| Compound | System | Functional | Remark | Solute segregation energy to the energetically preferred site from a substitutional site in bulk NiSi₂ (negative if bound) [eV] |
|---|---|---|---|---|
| C substituting for Si at the Σ5 (310)[001] symmetric tilt grain boundary in fluorite NiSi2 | one solute atom per 0.92 nm² | RPBE | not checked against measurements | -1.89 |